Calculated properties

We ran PBEsol on Na3BiSe4 (C2/m) (on the lattice of Ag3BiSe4) and found that its avg. NN distance r$_{NN}$ is 2.731 Å and its average Na-site bond length (first coordination sphere) is 2.802 Å. We ran PBEsol on tetragonal MnRuSi$_4$ (#123) (cell parameters taken from MnFeSi$_4$) and found that its avg. NN distance r$_{NN}$ is 2.313 Å and its average Ru-site bond length (8 nearest neighbors) is 2.433 Å. When TaHf2C2 (R-3m) (on the lattice of TaV2C2) is calculated with r2SCAN, the avg. NN distance r$_{NN}$ is 2.116 Å and the average Hf-site bond length (3 nearest neighbors) is 2.114 Å. When tetragonal Ti$_2$GeSiO$_8$ (#82) (cell parameters taken from Zr$_2$GeSiO$_8$) is calculated with r2SCAN, the avg. NN distance r$_{NN}$ is 1.802 Å and the average Ti-site bond length (8 nearest neighbors) is 2.191 Å.